First-principles data

La<sub>3</sub>Co<sub>2</sub>Ge<sub>2</sub>H<sub>3</sub>O (Imm2); r²SCAN; largest atomic moment 1.12 μB; magnetisation 0.00 T; size of the spin polarisation at Fermi level 0.00 %
TiTaO4 (F222); r2SCAN+U (remark: the magnetic order is undecided); largest atomic moment 0.68 μB; magnetisation 0.15 T; size of the spin polarisation at Fermi level 57 %; lead of parallel spins over the best other order 1 meV per magnetic atom
Gd6BeI12 (R-3); r²SCAN; largest atomic moment 7.07 μB; magnetisation 0.00 T; lead of parallel spins over the best other order -28 meV per magnetic atom
perovskite rubidium copper trifluoride (I4/mcm); r²SCAN; largest atomic moment 0.72 μB; magnetisation 0.00 T; lead of parallel spins over the best other order -59 meV per magnetic atom
ZnMn<sub>3</sub>O<sub>7</sub> (R-3); r²SCAN (remark: the magnetic order is undecided); largest atomic moment 2.50 μB; magnetisation 0.90 T; lead of parallel spins over the best other order 0.0 meV per magnetic atom
La<sub>3</sub>YCr<sub>4</sub>O<sub>16</sub> (P-4m2); r2SCAN+U; largest atomic moment 0.76 μB; magnetisation 0.00 T; lead of parallel spins over the best other order -9 meV per magnetic atom
V<sub>5</sub>MoSi<sub>2</sub> (P-4m2); r²SCAN (remark: the magnetic order is undecided); largest atomic moment 0.13 μB; magnetisation 0.07 T; size of the spin polarisation at Fermi level 32 %; lead of parallel spins over the best other order 1.2 meV per magnetic atom
Y<sub>3</sub>Al<sub>3</sub>Cr<sub>2</sub>O<sub>12</sub> (Ia-3d); r2SCAN+U (remark: the magnetic order is undecided); largest atomic moment 2.47 μB; magnetisation 0.31 T; lead of parallel spins over the best other order 0.0 meV per magnetic atom
Ti<sub>4</sub>VCN<sub>4</sub> (I4/mmm); r²SCAN; largest atomic moment 0.76 μB; magnetisation 0.00 T; size of the spin polarisation at Fermi level 0.00 %; lead of parallel spins over the best other order -33.9 meV per magnetic atom
vanadium dihydride (VH<sub>2</sub>) (I4/mmm); r²SCAN; largest atomic moment 1.33 μB; size of the spin polarisation at Fermi level 0.00 %
V<sub>2</sub>O<sub>4</sub>F (C2/m); r2SCAN+U+rVV10; largest atomic moment 0.45 μB; magnetisation 0.00 T; lead of parallel spins over the best other order -72 meV per magnetic atom
TaCo<sub>4</sub>Ga<sub>3</sub> (P4/mmm); r²SCAN; largest atomic moment 1.08 μB; magnetisation 0.00 T; size of the spin polarisation at Fermi level 0.00 %; lead of parallel spins over the best other order -11 meV per magnetic atom
Ni3SeS2 (Imm2); r²SCAN; largest atomic moment 0.56 μB; magnetisation 0.09 T; size of the spin polarisation at Fermi level 12 %
Sr3Ti3O8 (Pmma); r²SCAN (remark: the magnetic order is undecided); largest atomic moment 0.13 μB; magnetisation 0.03 T; size of the spin polarisation at Fermi level 40 %; lead of parallel spins over the best other order 2 meV per magnetic atom
CsFe<sub>2</sub>GeAs (I4mm); r²SCAN; largest atomic moment 2.87 μB; magnetisation 0.00 T; size of the spin polarisation at Fermi level 0.00 %; lead of parallel spins over the best other order -219 meV per magnetic atom
Nb<sub>2</sub>V<sub>4</sub>O<sub>9</sub> (P-3c1); r2SCAN+U; largest atomic moment 2.11 μB; magnetisation 0.00 T; lead of parallel spins over the best other order -194 meV per magnetic atom